DFT results

DFT-r2SCAN predicts that CdZn5Se3Te3 [P3m1] has a hole effective mass mh* harmonically averaged over directions of 0.339 m0.
DFT-PBEsol predicts that tetragonal CdLaO2Br [I4mm] (remark: doubtful) has a mean electronic dielectric constant ε∞ of 4.597 and a mean long-wavelength refractive index of 2.144.
DFT-PBEsol gives trigonal Fe2CaBa3O9 [P-3m1] (remark: not the ground state; doubtful: the gap is so narrow that the bands may be inverted) an average electron effective mass of 0.88 m0.
DFT-PBEsol predicts that monoclinic CdLiKO2 [C2/m] has a wavenumber of the lowest-lying optical phonon at the Brillouin zone centre (negative if imaginary) of 52.72 cm^-1, a mean electronic dielectric constant ε∞ of 3.856 and a mean long-wavelength refractive index of 1.964.
DFT-HSE06 predicts that triclinic HgCdC4N4SeS3 [P1] (remark: doubtful: it includes the strain energy of another functional's geometry) has an E_mix (ref. CdHgC4N4Se4 and CdHgC4N4S4, both I-4) of -0.206 meV/atom.
TASK gives trigonal SnScIO6 [P312] a theoretical band-gap energy of 1.79 eV.
DFT (LDA) predicts that hexagonal Al3Ti4 [P6/mmm] (+4.5% shear strain between [1-100] and [0001]) has a density of states N(E) averaged over approximately EF ± 0.2 eV of 0.621 states/eV per atom, a strain energy per atom of 9.180 meV/atom and a τ_shear of 4.187 GPa.
DFT (LDA) predicts that orthorhombic VHf3O8 [Immm] (remark: doubtful: it includes the strain energy of another functional's geometry) has an E_mix (ref. VO2 and HfO2, both P42/mnm) of 74.44 meV/atom.